Calculated properties

Within HISS, a Si vacancy near the interface of SiO2 on Si0.75Ge0.25(001) strained to Si (0.9 Å into the Si0.75Ge0.25 from interface 1) (remark: one site in one model; the defect moves or rebonds away from this site; includes a wider rearrangement of the stack; the same calculation in HSE06 missed its lab check) is found to have an E_t − E_v (0/-1), Si0.75Ge0.25 of 0.80 eV. An O atom (neighbours Ga at 1.85 Å (which has 4 O), Ga at 1.90 Å (5 O), In at 2.13 Å (6 O)) in amorphous indium-gallium oxide (1:2 In:Ga) (undefected host, quenched structure no. 6, broadening width 1 eV, energies corrected to reproduce the experimental peak in ZnO) was studied in LAK with a full core hole on r2SCAN geometries (remark: not checked against measurements; a learned potential made the glass), where its absolute height of the 1st of 3 peaks in the oxygen K-edge absorption spectrum equals 1.40 Mb, its O K-edge absorption cross section at the 2nd of 3 peaks equals 0.76 Mb and its photoabsorption cross-section σ at the 3rd of 3 O K-edge peaks equals 0.58 Mb. Within r²SCAN, a Zn atom (bonded to 4 O; 2.89 Å from the defect) at an O vacancy (charge +2; the missing O was bonded to 1 In and 1 Ga; nearest metals In at 2.3 Å, Zn at 2.9 Å, Ga at 3.1 Å, In at 3.2 Å and In at 3.3 Å) in InGaZnO4 (amorphous, quench rate = 3 K/ps) (remark: not checked against measurements; a learned potential made the glass; includes a lasting rearrangement of the glass; without the cell's charged background, about 0.2 eV higher per unit of positive charge; with the core hole its sign may differ) is found to have a Zn 1s binding energy shift in the initial-state approximation, relative to the Zn mean in the pristine film of 0.25 eV and a Zn 1s binding energy shift in the initial-state approximation, relative to the same atom without the defect of 0.23 eV. A nearest-neighbor Fe_Ga–Mg_Ga pair in wurtzite gallium(III) nitride (charge 0, spin 2, about Cs symmetry, nucleus: Ga with 4 N at 1.94 to 1.99 Å, 3.18 Å from the atom with the most spin, mean of 2 alike) was studied in HSE06 (remark: the isotropic part lacks core polarization), where its Fermi contact term for ⁶⁹Ga equals 11.8 MHz and its Ga-69 dipolar hyperfine constant A_dip (A∥ = A_iso + 2A_dip) equals 0.67 MHz. Within r2SCAN+rVV10//rev-vdW-DF2, the reaction N2H4* + Cl* → NH2NH* + HCl* on Rh(211) precovered with 5.6 Cl per nm² (1.07 nm² cell) (remark: the same calculation in rev-vdW-DF2 missed its lab check on clean surfaces' barriers; the slab's lower magnetic state isn't used) is found to have an activation barrier with respect to the separately adsorbed reactants of 1.67 eV, a reverse activation barrier from the separately adsorbed products of 0.88 eV and a transition-state destabilization relative to the clean surface, both energies referenced to the gas (positive = less stable) of 0.70 eV. Within rev-vdW-DF2, the band of the Si-O stretch of OH bonded to Si (the higher in wavenumber of 2 such; one mode per cell) at the reacting site after the step O-H* + HfCp(NMe2)3 → O-Hf(C5H5)(NMe2)2* + HNMe2 on hydroxylated (101) face of α-cristobalite SiO2 with 4.9 OH nm⁻² present as single silanols (lateral cell size 1.6 nm²) (remark: such values missed their lab check in r2SCAN+rVV10; the product may have lower forms) is found to have a wave number (harmonic) of 947 cm^-1. the gas-phase dissociation ZrCl3(NiPr2) → ZrCl3 + NiPr2 was studied in ωB97M-V//ωB97X-D3(BJ) (remark: not checked against measurements), where its bond strength (BDE, 0 K) equals 3.94 eV. An O atom (neighbours Ga at 1.86 Å (which has 4 O), Ga at 1.98 Å (5 O), Zn at 2.02 Å (3 O); 2.98 Å from the defect) at an O vacancy holding one H (charge 0; as H on metal; the missing O was bonded to 1 Ga and 3 Zn; nearest metals Ga at 2.0 Å, Zn at 2.0 Å, Zn at 2.3 Å, Zn at 2.4 Å and Ga at 3.6 Å) in amorphous Ga-Zn oxide (Ga:Zn = 1:2) was studied in HSE06 on r2SCAN geometries (remark: a learned potential made the glass; this form is never the stable one in HSE06), where its N_s↑ − N_s↓ in the atom's PAW sphere equals 0.006 electrons and its p spin population ρ_p inside the atom's PAW sphere equals 0.048 electrons. Within detailed balance with unit sticking on optB88-vdW//rev-vdW-DF2, SiI3OCH(CH2N(CH3)2)(CH3) adsorbed on Ni/Si-terminated NiSi(010) (axes b < a < c) (remark: the same calculation in rev-vdW-DF2 missed its lab check on binding energies; the surface itself rearranges) is found to have a desorption rate constant at 200 °C, log10(k/s⁻¹) of 1.2, a desorption rate constant at 300 °C, log10(k/s⁻¹) of 4.4 and a desorption rate constant at 400 °C, log10(k/s⁻¹) of 6.6. single Y atom on freestanding monolayer 1H-MoSe2 with one Mo and its six coordinating Se atoms removed (at the highest point of the minimum-energy path through the sheet) was studied in r2SCAN+rVV10, where its deformation energy of the sheet equals 0.85 eV. Within ωB97X-D3(BJ), the reactant complex of the gas-phase ligand exchange MoH2(EtCp)2 + AlH3 → MoH3(EtCp) + AlH2(EtCp) (singlet state) is found to have a distance between the Al and C atoms that become bonded in the reaction of 3.03 Å and a Mayer bond index of the Al-C bond that the reaction creates of 0.05. Within PBEsol (partly with r2SCAN force constants) + T-matrix and Boltzmann transport, K_C in 4H-carborundum (4H polytype, hexagonal carbon site, q = +1, 2 unpaired spins, without phonon-carrier scattering, defect density 1e20 cm⁻³) (remark: the same calculation in r2SCAN missed its lab check on dopants that give free carriers; leaves out scattering by the defect's spin or reorientation; from a small supercell, whose images affect the defect strongly; sensitive to a small gap between the defect's levels) is found to have an average phonon-defect scattering rate at 2 THz due to the mass difference only of 0.081 ns⁻¹, an average phonon-defect scattering rate at 3 THz due to the mass difference only of 0.45 ns⁻¹, an average phonon-defect scattering rate at 4 THz due to the mass difference only of 1.7 ns⁻¹, an average phonon-defect scattering rate at 6 THz due to the mass difference only of 16 ns⁻¹, an average phonon-defect scattering rate at 8 THz due to the mass difference only of 62 ns⁻¹ and an average phonon-defect scattering rate at 12 THz due to the mass difference only of 27 ns⁻¹. gaseous As(vinyl) (name: vinylarsenic) was studied in binary-encounter-Bethe (BEB) theory on G0W0 levels//ωB97X-D3(BJ) (remark: not checked against measurements), where its total ionisation cross section σ_ion for 70 eV electrons equals 9.51 Å², its total ionisation cross section σ_ion for 100 eV electrons equals 8.90 Å², its total ionisation cross section σ_ion for 200 eV electrons equals 6.70 Å², its total ionisation cross section σ_ion for 500 eV electrons equals 3.77 Å² and its total ionisation cross section σ_ion for 1000 eV electrons equals 2.25 Å². Within TASK, complex of one oxygen vacancy and 2 hydrogen atoms near the a-La2O3/a-HfO2 interface (at a depth of 0.5 Å in amorphous HfO2 from interface 1) (remark: one site in one model; a metastable level in HSE06; the passivant doesn't stay bonded at the defect; includes a wider rearrangement of the stack; its depth differs with its charge; the same calculation in HSE06 missed its lab check) is found to have a trap energy E_T − E_V for the +4/+3 transition, with respect to the a-La2O3 valence band of 2.99 eV. A surface O atom (bonded to 5 La; 3.3 Å below the adsorbate-free surface's top heavy atom) beside reacted F2 (split into 2 × F (on La)) on hydroxylated hexagonal La2O3(0001) (10.0 OH/nm²) (adsorbate coverage of 0.83 per nm²) was studied in HSE06 ΔSCF on r2SCAN+rVV10 geometries (remark: its lab check passed, but had no case like this; one of several forms of this termination; the surface is metastable, as it has a lower form; the substrate's O line converged slowly; other products may be lower; a little less sure, as it converged slowly), where its XPS chemical shift of O 1s from the substrate component equals -0.25 eV. A nearest-neighbor Ga_Al–Ge_Al pair in 2H-aluminium nitride (charge +1, atom: N with 1 Ge at 1.88 Å, 2 Al at 1.91 Å and 1 Ga at 1.98 Å, 1.9 Å from the defect) was studied in r2SCAN ΔSCF (remark: such values missed their lab check), where its N 1s binding energy shift with respect to the pristine bulk equals 1.22 eV, its initial-state component of the nitrogen 1s XPS chemical shift, referenced to the defect-free host equals 1.52 eV and its final-state contribution to the N 1s core-level shift relative to the perfect crystal equals -0.30 eV. Within PBE0-D3(BJ)/SMD//B3LYP-D4, Si–C bond oxidation by H2O2 in aqueous solution for the Si(OSiH3)(OH)2-CH3 cluster model of low-k organosilicate glass (3 additional explicit water molecules, 1 M etchant, stepwise oxidation) (remark: this method missed its lab check) is found to have a Gibbs free energy of association of the separated reactants into the reactant complex at 25 °C of 14.3 kJ/mol, a ΔG of the adduct intermediate with respect to the separate reactants at 25 °C of 94.5 kJ/mol, a Gibbs energy of the second transition state relative to the separated reactants (C-O forms, Si-C breaks and O-O breaks, 25 °C) of 155.0 kJ/mol and a free energy of the product complex with respect to the isolated reactants at 25 °C of -318.0 kJ/mol. Al_i in sapphire (aluminium oxide) (spin magnetic moments of 0 and 1 μB in charge states -1 and -2, respectively, metastable in charge state -1) was studied in HISS (remark: this method missed its lab check), where its E(-/2-) - E_VBM equals 8.15 eV and its E_CBM - E(-/2-) equals 1.30 eV. the reactant complex of the gas-phase ligand exchange RuCl2(CO)3 + Zn(C2H5)2 → Ru(C2H5)Cl(CO)3 + Zn(C2H5)Cl (singlet) was studied in ωB97X-D3(BJ), where its S_rel (298 K, 1 bar, separated reactants as zero) equals -193.1 J/(mol K), its length of the additional Ru-C bond between the two reactants equals 2.69 Å, its Mayer bond order of the additional Ru–C bond between the two reactants equals 0.20, its length of the additional Ru-H bond between the two reactants equals 1.89 Å, its Mayer bond order of the additional Ru–H bond between the two reactants equals 0.20 and its q_Hirshfeld (first reactant fragment) equals 0.04 e. Cl loss from adsorbed IrCl(CO)3 to give Ir(CO)3* and Cl* on the Al/Ir termination of IrAl(110) in the presence of preadsorbed Ir (15.6 atoms nm⁻²) (simulation cell of 1.02 nm² in the surface plane) was studied in rev-vdW-DF2 (remark: this method missed its lab check on clean surfaces' barriers; it may split as it lands), where its activation energy from the adsorbed reactant equals 0.14 eV. Within PBEsol (partly with r2SCAN force constants) + T-matrix and Boltzmann transport, Si_Zr in monoclinic zirconium oxide (P21/c, no. 14) (q = 0, Si relaxed off-centre, defect concentration 1×10²⁰ /cm³, a the shortest and c the longest axis) (remark: the same calculation in r2SCAN missed its lab check; the host's anharmonic force constants fit less well than usual) is found to have a lattice contribution to the thermal conductivity parallel to a at 300 K of 8.17 W/m-K, a lattice contribution to the thermal conductivity along [010] at 300 K of 9.60 W/m-K and a lattice thermal conductivity perpendicular to the ab plane at 300 K of 7.33 W/m-K. Within r²SCAN, a Ga atom (with a share of the trapped electrons; neighbours O at 1.85, 1.90 and 1.95 Å; nearest metal Ga at 2.39 Å; 1.49 Å from the defect) at an O vacancy (charge 0; the missing O was bonded to 3 Ga; nearest metals Ga at 1.5 Å, Ga at 1.6 Å, Ga at 2.8 Å, Ga at 3.1 Å and Ga at 3.7 Å) in amorphous Ga-Zn oxide (Ga:Zn = 5:1) (remark: a learned potential made the glass) is found to have a defect-induced increase in the s-electron population of the atom's sphere of 0.10. Within r2SCAN+rVV10, O2 adsorbed on the clean Ni(100) surface (non-dissociative adsorption, θ = 1.04 nm⁻²) (remark: at best metastable, as a reacted form is lower in r2SCAN+rVV10) is found to have an E_def(surface) of 0.08 eV, an energy cost of distorting the adsorbate from its free geometry to its adsorbed geometry of 0.70 eV, an interaction energy between the distorted adsorbate and distorted surface of -1.93 eV, a change in nonlocal dispersion energy on adsorption of -0.16 eV, a zero-point vibrational energy difference upon adsorption of 0.02 eV and a highest harmonic wavenumber of the adsorbate of 914 cm^-1. Within transition-state theory with Eckart tunneling on ωB97M-V//ωB97X-D3(BJ), the ligand-exchange pathway from NbHCl4 + SiH4 to NbH2Cl3 + SiH3Cl in the gas phase (remark: not checked against measurements) is found to have a log10 k at 100 °C (high-pressure limit, k in cm³ molecule⁻¹ s⁻¹) of -25.2, a log10 k at 200 °C (high-pressure limit, k in cm³ molecule⁻¹ s⁻¹) of -22.7, a log10 k at 300 °C (high-pressure limit, k in cm³ molecule⁻¹ s⁻¹) of -21.1 and a log10 k at 400 °C (high-pressure limit, k in cm³ molecule⁻¹ s⁻¹) of -19.9.